DFT results

1. Cd$_{2}$O$_{6}$SnTi (space group R3, no. 146), (0001) plane strained biaxially by -1.6%: r2SCAN (0001) out-of-plane strain 1.708 %